DFT results

We ran DFT (PBEsol) on Fe5Co2Pd (space group I-4m2) (remark: doubtful: the cells may differ in a second way, such as a distortion that only some of them made, so their differences needn't come from the stated change) and found that its E_f is 0.05 eV/atom.

We ran SevenNet-0 (machine-learned potential) on LiK2F6 (space group P-62m) and found that its E_f is -1.74 eV/atom.